Calculated properties

According to LAK ΔSCF on r2SCAN geometries, an O atom (neighbours Ga at 1.86 Å (which has 4 O), Ga at 1.86 Å (3 O), In at 2.11 Å (5 O); 2.97 Å from the defect) at interstitial H (charge -1; as H on metal; nearest metals Ga at 1.5 Å and In at 3.3 Å) in reduced-density amorphous InGaZnO4 (ρ = 4.75 g cm⁻³) (remark: not checked against measurements; a learned potential made the glass; usually not the lowest form at this charge; without the cell's charged background, about 0.2 eV higher per unit of positive charge) has a XPS chemical shift ΔEb of the O 1s level relative to its mean in the defect-free film of 0.15 eV. At the r2SCAN ΔSCF on r2SCAN+rVV10 geometries level, an O atom (in C5H9O2; bonded to C, and to Si of the surface) of reacted tBuCOOH (split into C5H9O2 (on Si) and H (on O)) on dried amorphous SiO2, with strained, exposed Si and 1.4 free OH per nm² (coverage 0.69 per nm²) (remark: not checked against measurements; one small patch, and a learned potential made the glass; the surface is metastable, as it has a lower form; other products may be lower) shows a core-level O 1s binding-energy shift (relative to O bonded to C in gaseous tBuCOOH) of 1.19 eV, an initial-state part of the O 1s shift (relative to O bonded to C in gaseous tBuCOOH) of 2.12 eV and a final-state (screening) part of the O 1s shift (relative to O bonded to C in gaseous tBuCOOH) of -0.93 eV.